DFT-HSE06 run on orthorhombic Sb2Se3 (space group Pnma), interstitial Ag finished: shortest Ag–Se bond length, q = +3 = 2.53 Å, shortest Ag–Se bond length, q = +1 = 2.51 Å, shortest Ag–Se bond length, q = -1 = 2.63 Å